With r2SCAN+rVV10//rev-vdW-DF2, we obtain for Zn/Co(0001) adlayer system with atomic Zn (slab area 0.85 × 10⁻¹⁴ cm² per cell) (remark: not checked against measurements; lies above a mixture of thinner and denser layers in rev-vdW-DF2) a mean adsorption energy (per adsorbate, negative for favorable adsorption) at a surface density of 4.7 nm⁻² of -1.87 eV and a mean adsorption energy (per adsorbate, negative for favorable adsorption) at a surface density of 7.1 nm⁻² of -1.91 eV.
With rev-vdW-DF2 on r2SCAN+rVV10 geometries, we obtain for the reaction Si-O + HCl → Si-Cl + H-O of one molecule with one Si-O bond in Si32C16O48H32 model of organosilicate glass (SiCOH) in which one bridge in four is CH2 (one bond chosen as representative, 1.62 Å long, coordination 4 O at the attacked Si and 2 Si at the leaving O, angle at that O 144°) (remark: not checked against measurements; the glass is a bond-switching model) an encounter complex energy relative to the infinitely separated molecule and glass of -0.32 eV.
With PBE0-D3(BJ)/SMD//B3LYP-D4, we obtain for the aqueous-phase reaction between S(O)2(OH)(OOH) and SiH(SiH3)3 forming H2SO4 and Si(OH)(SiH3)3 (undissociated species, c = 1 mol/L, pure H2O as implicit solvent only) (remark: checked against only a few measurements) a reaction free energy at 25 °C of -407.8 kJ mol⁻¹.
With HSE06, we obtain for the vacancy-vacancy pair (v_O–v_O) in HfZrO4 (Pc, No. 7) (polar orthorhombic phase, Hf and Zr in alternate (001) planes, charge +1, spin 1/2, on the O site with 1 Hf and 2 Zr at a mean 2.11 Å and the O site with 2 Hf and 2 Zr at a mean 2.19 Å, about C1 symmetry, nucleus: O with 2 Hf at 2.06 to 2.11 Å and 1 Zr at 2.11 Å, 3.29 Å from the atom with the most spin) a p-projected spin magnetization within the atom's PAW sphere of 0.016 electrons.
With B2GP-PLYP-D3(BJ)//ωB97X-D3(BJ), we obtain for the gas-phase dissociation GeCl2(OEt) → GeCl2 + OEt (remark: not checked against measurements; a structure keeps a stray imaginary mode) an energy required to break the bond at T = 0 K of 1.77 eV.
With r2SCAN+rVV10, we obtain for Gd-doped antipolar orthorhombic Pbca ZrO2 with 6.25% Gd on the cation sites and 1.56% charge-compensating O vacancies on the O sites (lattice-matched to the polar phase's (001) plane under -3% biaxial strain, own minimum-energy orientation, cation disorder from a single Zr30Gd2O63 SQS) a Bader charge of Gd (average) of 2.19 e, a Bader charge of Zr (average) of 2.68 e and a Bader charge of O (average) of -1.35 e.
With r2SCAN with semicore states, we obtain for an O atom (bonded to 3 Ga at 1.88 to 1.90 Å) in a-InGaZnO4 (low density, 5.53 g/cc) (defect-free, melt-quenched sample 6) (remark: such values missed their lab check; a learned potential made the glass) a C_Q (e²qQ/h) of ¹⁷O of 5.15 MHz.
Calculations on gaseous GaCl(AsH3) (name: (arsine)chlorogallium) with ωB97M-V//ωB97X-D3(BJ) (remark: not checked against measurements) yield a VIE of 9.20 eV, an adiabatic ionization energy of 8.45 eV, a vertical electron affinity EA_v of 0.08 eV, an adiabatic electron affinity E_ea of 0.23 eV and an anion vertical electron detachment energy (VEDE) of 0.37 eV.